First-principles data

monoclinic hafnium(IV) oxide (P2<sub>1</sub>/c), pair made of a C substitutional on O and a Ti substitutional on Hf (C<sub>O</sub>–Ti<sub>Hf</sub>), charge +1, spin 1/2, on the O site with 3 Hf at a mean 2.08 Å, about C1 symmetry, nucleus: O with 2 Hf at 2.01 to 2.02 Å and 1 Ti at 2.23 Å, 2.59 Å from the atom with the most spin by r²SCAN on HSE06 geometries (remark: this charge is never the stable one; the sign means little, as η is near 1) → electric quadrupole interaction constant eQV_zz/h of O-17 0.57 MHz
alpha-Al2O3 (R-3c), C on Al's site next to La on Al's site, charge +2, spin 1/2, about C1 symmetry, nucleus: O with 3 Al at 1.79 to 1.98 Å, 2.08 Å from the atom with the most spin by DD-PBE0 on HSE06 geometries (remark: the sign means little, as η is near 1) → electric quadrupole interaction constant eQV_zz/h of O-17 7.18 MHz
baddeleyite (zirconium(IV) oxide), pair made of a C substitutional on O and an Y substitutional on Zr (C<sub>O</sub>–Y<sub>Zr</sub>), charge 0, spin 1/2, on the O site with 3 Zr at a mean 2.09 Å, about C1 symmetry, nucleus: O with 3 Zr at 2.07 to 2.10 Å, 2.77 Å from the atom with the most spin by r²SCAN on HSE06 geometries → electric quadrupole interaction constant eQV_zz/h of O-17 -0.72 MHz, net spin within the atom's Voronoi cell 0.029 electrons
HfZrO<sub>4</sub> (hafnium zirconate) (Pc), pair made of a Ga substitutional on Hf and a W substitutional on Hf (Ga<sub>Hf</sub>–W<sub>Hf</sub>), polar orthorhombic phase, Hf and Zr in alternate (001) planes, charge -2, spin 3/2, about C1 symmetry, nucleus: O with 1 Hf at 2.03 Å and 2 Zr at 2.03 to 2.15 Å, 2.86 Å from the atom with the most spin by r²SCAN on HSE06 geometries → electric quadrupole interaction constant eQV_zz/h of O-17 0.87 MHz, net spin within the atom's Voronoi cell 0.034 electrons
HfSiO4 (I41/amd), P on Si's site next to a vacancy of Si, charge 0, spin 1/2, about C1 symmetry, nucleus: O with 1 Si at 1.63 Å and 2 Hf at 2.13 to 2.23 Å, 2.66 Å from the atom with the most spin by HSE06 hybrid DFT (remark: the sign means little, as η is near 1) → electric quadrupole interaction constant eQV_zz/h of O-17 -2.59 MHz, quadrupole asymmetry parameter 0.94
monoclinic gallium sesquioxide, pair made of an Al substitutional on Ga and a Ca substitutional on Ga (Al<sub>Ga</sub>–Ca<sub>Ga</sub>), charge +1, spin 1, on the Ga site with 6 O at a mean 2.00 Å and the Ga site with 6 O at a mean 2.00 Å, about C1 symmetry, nucleus: O with 2 Ga at 1.87 to 1.88 Å and 1 Al at 1.90 Å, 5.41 Å from the atom with the most spin by r²SCAN on HSE06 geometries → electric quadrupole interaction constant eQV_zz/h of O-17 5.02 MHz, net spin within the atom's Voronoi cell 0.111 electrons
rutile germanium(IV) oxide, Co substitutional on Ge (Co<sub>Ge</sub>), charge 0, spin 1/2, about D2h symmetry, nucleus: O with 3 Ge at 1.87 to 1.91 Å, 3.35 Å from the atom with the most spin, mean of 4 alike by r²SCAN on HSE06 geometries → electric quadrupole interaction constant eQV_zz/h of O-17 7.85 MHz, net spin within the atom's Voronoi cell 0.002 electrons
rutile (titanium(IV) oxide), pair made of a Ga substitutional on Ti and a vacant O site (Ga<sub>Ti</sub>–Va<sub>O</sub>), charge 0, spin 1/2, about C1 symmetry, nucleus: O with 3 Ti at 1.86 to 2.02 Å, 2.02 Å from the atom with the most spin by PBEsol on HSE06 geometries (remark: the defect's images may have set the spin's place; the sign means little, as η is near 1) → electric quadrupole interaction constant eQV_zz/h of O-17 -1.12 MHz
periclase (magnesium monoxide), pair made of a Ti substitutional on Mg and a vacant Mg site (Ti<sub>Mg</sub>–Va<sub>Mg</sub>), charge -2, spin 1, about C2v symmetry, nucleus: O with 6 Mg at 2.09 to 2.11 Å, 4.65 Å from the atom with the most spin, mean of 4 alike by r²SCAN on HSE06 geometries → electric quadrupole interaction constant eQV_zz/h of O-17 -0.09 MHz, net spin within the atom's Voronoi cell 0.001 electrons
hexagonal lanthanum sesquioxide (P-3m1), pair made of a Ge substitutional on La and a Ge substitutional on La (Ge<sub>La</sub>–Ge<sub>La</sub>), charge -1, spin 1/2, about C1 symmetry, nucleus: O with 1 Ge at 1.78 Å and 2 La at 2.42 to 2.59 Å, 1.78 Å from the atom with the most spin by r²SCAN on HSE06 geometries (remark: this charge is never the stable one) → electric quadrupole interaction constant eQV_zz/h of O-17 -5.11 MHz, net spin within the atom's Voronoi cell 0.107 electrons